First-principles data

initially bare Al(110), then modified (added O: 8.9 per nm²), recoil ejection of Al from the surface, kick along the outward normal to the Al atom, which has 2 Al-Al and 4 Al-O bonds to the surface and lies 0.49 Å below the highest atom, 0.90 nm² cell at 0 K, one trajectory after a recoil of 15.51 eV by r2SCAN molecular dynamics → kinetic energy of the Al along the normal (at 5.2 fs) 14.06 eV, kinetic energy of the Al along the normal (at 10.76 fs) 12.10 eV, kinetic energy of the Al along the normal (at 15.73 fs) 10.32 eV, kinetic energy of the Al along the normal (at 22.37 fs) 7.98 eV, kinetic energy of the Al along the normal (at 29.88 fs) 6.28 eV, kinetic energy of the Al along the normal (at 36.9 fs) 5.02 eV